First-principles data

With r2SCAN, we obtain for diffusion of the pair of substitutional S and a vacancy on Si sites along the coincidence interface of C54 TiSi2(001) with bcc Ta(110) (matched at 6:15 surface cells, rotated by 10.7°, Ta strained by 1.6% and 0.2%, with a the shortest axis and c the longest) (remark: this method missed its lab check; an idealized interface) a segregation energy referenced to the identical defect in bulk TiSi2 (negative values favor segregation) of -2.22 eV.